Ar_i in Al7N8Sc (Cm, #8) (an ordered alloy) was studied in r²SCAN, where its nearest-neighbour distance d_NN of Ar (neighbour: N), charge +1 equals 2.10 angstrom and its nearest-neighbour distance d_NN of Ar (neighbour: Al), charge 0 equals 2.16 angstrom.